Y,Sc-codoped polar orthorhombic (Pca2_1) Hf₀.₅Zr₀.₅O₂ with Y on 6.25% and Sc on 6.25% of the cation sites and compensating vacancies on 3.12% of the O sites, zero stress, single Hf₁₄Zr₁₄Y₂Sc₂O₆₂ SQS, homogeneous polarization switching via Pbcm, O ions crossing the cation planes by DFT-PBEsol (remark: the same calculation in r2SCAN+rVV10 missed its lab check; the polar phase is strongly distorted; real films switch at far lower fields) => intrinsic coercive field from the path's steepest slope (forward) 24.8 MV/cm, intrinsic coercive field from the path's steepest slope (backward) 23.2 MV/cm
gas-phase dissociative ionization e⁻ + SiCl2(NCMe) → SiCl(NCMe) + Cl⁺ + 2 e⁻, NCMe: acetonitrile by ωB97M-V//ωB97X-D3(BJ) (remark: not checked against measurements) => thermochemical threshold energy at 0 K 17.15 eV
gas-phase dissociation MePO3H2⁺ → CH3PO2OH + H⁺, parent molecule: methylphosphonic acid by ωB97M-V//ωB97X-D3(BJ) (remark: not checked against measurements) => dissociation energy at 0 K 8.18 eV
OSG network (SiCOH) of composition Si₂₂C₂₂O₃₃H₆₆ with as many CH3 groups as silicon atoms, reaction Si-O + HCl → Si-Cl + H-O of one molecule with one Si-O bond, in the final state after cleaving one typical 1.61 Å bond of a 149° Si–O–Si bridge, attacked Si center with 3 O and 1 C ligands, leaving O linked to 2 Si by r2SCAN+rVV10 (remark: the glass is a bond-switching model) => Bader charge of the attacked Si 3.05 e, Bader charge of the leaving O -1.47 e, Bader charge of the molecule's Cl -0.77 e, Bader charge of the transferred H 0.64 e
amorphous InGaZnO4 of low density (4.75 g/cm³), In atom (with a share of the trapped electrons; neighbours O at 2.21, 2.21, 2.24 and 2.29 Å; nearest metal In at 3.14 Å; 1.76 Å from the defect) at an O vacancy (charge 0; the missing O was bonded to 3 In; nearest metals In at 1.8 Å, In at 1.9 Å, In at 2.3 Å, Ga at 3.2 Å and Zn at 3.6 Å) by DFT (r2SCAN) (remark: such values missed their lab check, which had only other elements; a learned potential made the glass) => quadrupole coupling C_Q of ¹¹⁵In -112 MHz, field-gradient asymmetry η 0.38
wurtzite AlN alloyed with Y at 33.3% of the cation sites, (0001) film, -3% biaxial strain, one Al₃₂Y₁₆N₄₈ SQS by DFT (r2SCAN) (remark: not checked against measurements) => lattice constant a 3.250 Å, lattice constant c 5.344 Å
rutile TiO2 with 2 Al for Ti and 1 O vacancy in 16 formula units, lowest arrangement found, (101) film strained 50% of the way to the lattice of RuO2, space group P1, the ideal rutile cell's axes, single domain at 0 K and fixed strain by DFT (LDA) (remark: the same calculation in r2SCAN+rVV10 missed its lab check; the rutile cell can't hold a distortion that may lower it; for one orientation of the dopants; the cell is polar, so this may be a frozen ferroelectric's response; undoped rutile TiO2 comes out much too soft) => lowest principal static permittivity 58.2, middle principal static permittivity 89.2, highest principal static permittivity 338
aqueous-phase transformation of octahedral [SnCl₂(OH)₂(H₂O)₂] into trigonal bipyramidal [SnCl₂(OH)₂(H₂O)] (both singlets), balanced with H2O(l) by r2SCAN-D4/SMD//B3LYP-D4 with no outer waters (remark: not checked against measurements) => standard Gibbs energy change at 25 °C 11.4 kJ/mol
Si-doped Σ3 (111)[11̄0] symmetric tilt grain boundary of fcc Cu, one impurity atom per 0.66 nm² by DFT (r2SCAN) (remark: only its sign was checked against measurements) => Rice-Wang change in the work of separation per solute atom (negative if embrittling) (solute at its most stable site on either fracture surface) -0.44 eV, change in the work of separation per area (solute at its most stable site on either fracture surface) -0.11 J/m²
Ru adsorbed on free-standing single-layer 2H-MoSe₂ by dielectric-dependent range-separated hybrid r2SCAN => most stable charge with Fermi level in mid gap 0.00 e, highest stable charge 1 e, lowest stable charge -1 e
Al(CH₃CH(CH₂)CH₃)F bound to the mixed Al–Co termination of CoAl(110) by rev-vdW-DF2 (remark: this method missed its lab check) => formation energy (against Al(s), CH4(g), HF(g) and H2(g)) -0.53 eV
restructured a-Al₂O₃ with OH groups after adsorption of 1.8 HCl molecules per nm², reaction HCl(g) → HCl(surface, split or whole), 1.11 nm² surface cell by RPBE//r2SCAN+rVV10 (remark: not checked against measurements; a rebuilt layer, which a real surface needn't reach; one patch of a glass that a learned potential made) => mean reaction energy (from zero up to this coverage) -0.80 eV, mean reaction energy (from 0.9 per nm² up to this coverage) -0.82 eV